Computed values

With r2SCAN, we obtain for the neutral germanium vacancy (site 11 of 11) in triclinic ordered Sn0.0625Ge0.6875Si0.25 (P1) (32-atom supercell) an electronic DOS in a window of about ±0.4 eV centered on the Fermi energy of 0.149 states/eV per atom.
Calculations on Al substituting for Si in Ge5Si (P31m) (1 in 6) with BLYP (remark: doubtful: it includes the strain energy of another functional's geometry) yield a ΔE_sub of -0.38 eV.
Calculations on C14 NbCr2 with r2SCAN yield a computed energy band gap of 0.00 eV.
Calculations on orthorhombic Zr3CN (Imm2) with HSE06 yield a computed energy band gap of 0.00 eV.
Calculations on KSc2F7 (Cmmm) with HSE06 yield a lattice parameter a of 6.561 Å, a b-axis length of 10.69 Å and a unit cell dimension c of 4.058 Å.
Calculations on tetragonal GeS2 (germanium disulfide) (P4_2/nmc) with MVS (remark: doubtful) yield an extinction coefficient k at 589 nm of 0.000 and an extinction coefficient k at 193 nm of 2.249.
Calculations on a neutral niobium antisite on the tantalum site (site 2 of 2) in monoclinic Ta2NbWSi8 (P2/m) (24-atom supercell) with SCAN yield an electronic DOS in a window of about ±0.4 eV centered on the Fermi energy of 0.257 states/eV per atom.
With SOGGA, we obtain for the (100) surface of WV2O6 (P42/mnm) (9.3 Å film) a net magnetic moment μ of 0.34 Bohr magnetons per atom.
With rMS-RPBEl, we obtain for a substitutional arsenic impurity at the bismuth site in tetragonal BaPd4BiP2 (P4/mmm) (1/4 substitution) an electronic DOS in a window of about ±0.4 eV centered on the Fermi energy of 0.569 states/eV per atom.
With optB88-vdW, we obtain for AgCuIn4 (P4/mmm) an electronic DOS in a window of about ±0.4 eV centered on the Fermi energy of 0.360 states/eV per atom.
Calculations on a substitutional antimony impurity at the selenium site (site 3 of 7) in trigonal ordered TaWS0.5Se3.5 (P3m1) (1/21 substitution) with optB88-vdW yield an electronic DOS in a window of about ±0.4 eV centered on the Fermi energy of 0.507 states/eV per atom.
With HSE06, we obtain for tetragonal Y5SnS4(001) (I4/m) (t_film = 11.2 Å) an electronic DOS in a window of about ±0.2 eV centered on the Fermi energy of 0.261 states/eV per atom.
With LDA, we obtain for a 2D slab of monoclinic TiSnSe4 (C2/m) (4 monolayers) an electronic DOS in a window of about ±0.2 eV centered on the Fermi energy of 0.345 states/eV per atom.
Calculations on orthorhombic Cs2SnBrI3(100) (Immm) (t_film = 11.5 Å) with r2SCAN yield an IP of 4.72 eV.
Calculations on cubic TiMnCoGe (F-43m) with PBEsol+DMFT yield a largest screened d-shell local moment in the paramagnetic phase of 0.086 μB and a largest instantaneous d-electron local moment of 1.775 μB.
Calculations on a substitutional copper impurity at the chromium site in L12 CrPt3 (Pm-3m) (1/8 substitution) with SevenNet-l3i5 (machine-learned potential) yield a ΔE_sub of 0.39 eV.